Computed values

monoclinic SnTaSe4 (space group P2/m), neutral Sn_i, cell size N_atoms = 24 by r2SCAN+rVV10 → electronic density of states near the Fermi level (within about 0.4 eV) 0.321 states/eV per atom
rhombohedral B6P(0001) surface (space group R-3m), film 7.9 angstroms in thickness by DFT (PBE) → computed minimum direct band gap 1.295 eV
orthorhombic HfZrGeSiO8 (space group Pmmm) by DFT (PBE) → mean nearest-neighbour (NN) distance of hafnium for a coordination number of 6 2.070 Å
WTiN2 (space group P-3m1), (10-10) surface, 7.3 Å film by DFT (PBE) → electronic density of states near the Fermi level (within about 0.2 eV) 0.523 states/eV per atom
SnGeO4 (space group P-421m), (100) surface, 6.9 Å film by PBE0@PBE → IP 9.73 eV
orthorhombic Ti2CN (space group Pmmn), neutral v_Ti (next to 2 C and 4 N), cell size N_atoms = 32 by DFT (PBEsol) → electronic density of states near the Fermi level (within about 0.4 eV) 0.225 states/eV per atom
rhombohedral AsSbSe2Te (space group R3m), isolated sheet, 2 ML by PBE+D3 → computed minimum direct band gap 0.478 eV
trigonal TiHgN2 (space group P3m1) by AM05 → frequency of the lowest Γ-point optical mode (negative values denote imaginary frequencies) 69.45 cm-1
trigonal PdK2C2 (space group P-3m1), neutral v_C, cell size N_atoms = 30 by MS2 → total magnetization of the cell 2 μB, largest local spin magnetic moment μ_spin 0.436 μB
orthorhombic NiB(001) surface (space group Cmcm), film 7.4 angstroms in thickness by PET-OMAD-S (machine-learned potential) → surface energy 2.66 J/m2
W2Mo3 (space group C2/m), (100) surface, 12.9 Å film by DFT-LDA (remark: doubtful: it includes the strain energy of another functional's geometry) → surface energy 3.42 J/m2
triclinic Al3Ga2InAs2P4 (space group P1) by r2SCAN+D4 → computed widest DOS gap near the Fermi level EF 1.705 eV, computed electronic gap between occupied and empty levels 1.705 eV
orthorhombic LiC (space group Immm), P_C, site fraction 1/16 by DFT (PBE) (remark: doubtful: it includes the strain energy of another functional's geometry) → substitutional energy 1.56 eV
GaIn2Se2S, isolated sheet by DFT (PBE) → average nearest-neighbor distance 2.537 Å, thickness between the outermost atoms 5.350 Å, a-axis length 3.929 Å, b-axis lattice constant 20.41 Å, mean nearest-neighbour (NN) distance of selenium for a coordination number of 3 2.603 Å, mean nearest-neighbour (NN) distance of sulfur for a coordination number of 3 2.522 Å
Sc2F3Br3, isolated sheet by HSE03 → computed widest DOS gap near the Fermi level EF 4.219 eV, computed electronic gap between occupied and empty levels 4.219 eV
Mg3Ag, (0001) slab, ~12 Å thick by DFT (PBE) (remark: doubtful) → electronic density of states near the Fermi level (within about 0.2 eV) 0.399 states/eV per atom
orthorhombic VSrKO4 (space group Pnma) by HSE06 hybrid DFT → computed widest DOS gap near the Fermi level EF 5.320 eV, computed electronic gap between occupied and empty levels 5.320 eV
LuIn2GaO6 (space group R3), neutral Ga vacancy, 40-atom cell by r2SCAN meta-GGA → total magnetization of the cell 3 μB, largest local spin magnetic moment μ_spin 0.573 μB
monoclinic ordered Hf0.5Zr0.5Se3 (space group Pm) by PBE+D3(BJ) → formation enthalpy -1.06 eV atom⁻¹
tetragonal Au2Mn(001) surface (space group I4/mmm), film 4.3 angstroms in thickness by DFT (PBEsol) → average nearest-neighbor distance 2.761 Å, separation of the film's two opposite outermost atomic planes 2.857 Å, smallest interatomic separation 2.761 Å
monoclinic FeTeS(010) surface (space group P21/c), film 5.9 angstroms in thickness by DFT (PBE) (remark: doubtful) → surface energy 0.33 J/m2
monoclinic WTaO3 (space group Cm) by DFT-LDA → atomic volume 10.7 Å^3/atom
tetragonal Ge2CO2 (space group I-4m2), isolated sheet, 5 ML by PBE+D3(BJ) → computed minimum direct band gap 1.480 eV
monoclinic Bi2Sb2Se3S3 (space group Cm), isolated sheet, 2 ML by SevenNet-l3i5+D3(BJ) (machine-learned potential) → cleavage energy 0.42 J/m2